Computed values

compound  symmetry  case  theory  mean outward shift of the defect site's first shell of neighbours [Å]  largest shift of a host atom [Å]
InNi6Sb  P4/mmm  neutral Sb antisite on the Ni site (next to 8 Ni and 4 Sb), 32 atoms per supercell  DFT (r2SCAN)  0.063  0.199
Hg5Be2Te7  Cm  neutral missing Hg atom (site 4 of 5), 42 atoms per supercell  DFT (r2SCAN)  -0.341  0.360
Cu3Co3Te8  R-3m  neutral missing Co atom, 28 atoms per supercell  DFT (r2SCAN)  0.007  0.330
ZrNH  F-43m  neutral missing N atom, 48 atoms per supercell  DFT (r2SCAN)  0.118  0.214